Computed values

CaFe2(PO4)2(OH) (Pbam) | DFT-HSE06 | size of the largest magnetic moment inside any iron atomic sphere 4.03 μB
FePd3O6 (Cmmm) | DFT-HSE06 | size of the largest magnetic moment inside any iron atomic sphere 3.55 μB
CsVIO6 (P312) | DFT-HSE06 | size of the largest magnetic moment inside any vanadium atomic sphere 0.77 μB
SrMn2F6 (C2/m) | DFT-HSE06 | size of the largest magnetic moment inside any manganese atomic sphere 4.20 μB
KNa2OsO5 (Immm) | DFT-HSE06 | size of the largest magnetic moment inside any osmium atomic sphere 0.32 μB | size of the largest magnetic moment inside any oxygen atomic sphere 0.13 μB
Sr2Ni3F10 (C2/m) | DFT-HSE06 | size of the largest magnetic moment inside any nickel atomic sphere 1.75 μB
CsTiVF6 (Imma) | DFT-HSE06 | size of the largest magnetic moment inside any vanadium atomic sphere 2.25 μB | size of the largest magnetic moment inside any titanium atomic sphere 0.74 μB
CrVO4 (C2/m) | DFT-HSE06 | size of the largest magnetic moment inside any chromium atomic sphere 2.37 μB | size of the largest magnetic moment inside any vanadium atomic sphere 0.14 μB [measured: CrVO4 (Cmcm): ordered moment 2.1 μB (for Cr, 4.2 K)]